Simulation summary

At the r2SCAN level, the (111) surface plane of Ta6AlSb (Pm-3) shows a surface energy per unit area of 2.05 J/m2.
According to r2SCAN, the (10-12) surface plane of Ti5Sn3O (P63/mcm) has a surface energy per unit area of 1.38 J/m2.
At the r2SCAN level, the (130) surface plane of ordered Mg0.8Hg0.2S (I4/m) shows a surface energy per unit area of 0.41 J/m2.
At the r2SCAN level, the (100) surface plane of Sc11Ru4 (Fm-3m) shows a surface energy per unit area of 1.56 J/m2.
At the r2SCAN level, the (100) surface plane of La6Ir2O (P21/c) shows a surface energy per unit area of 0.80 J/m2.
At the r2SCAN level, the (110) surface plane of Ni3Zn (I4/mmm) shows a surface energy per unit area of 2.16 J/m2.
According to PBEsol, the (001) surface plane of YFe2Si2 (I4/mmm) (no spin) has a surface energy per unit area of 1.93 J/m2.
At the r2SCAN level, the (131) surface of Mn3Ga2Al (Cmmm) shows a surface energy per unit area of 1.30 J/m2.